Calculated properties

Q: What does AM05 give for Ca$_{2}$Hf$_{3}$ZrIr$_{4}$ [No. 21] (remark: doubtful: it includes the strain energy of another functional's geometry)?
A: The energy relative to the composition-weighted average of CaHf$_{2}$Ir$_{2}$ and CaZr$_{2}$Ir$_{2}$ in their I4/mmm forms is 0.741 meV/atom.

Q: What does AM05 give for CaHfZrIr$_{2}$ [No. 119] (remark: doubtful: it includes the strain energy of another functional's geometry)?
A: The energy relative to the composition-weighted average of CaHf$_{2}$Ir$_{2}$ and CaZr$_{2}$Ir$_{2}$ in their I4/mmm forms is 1.511 meV/atom.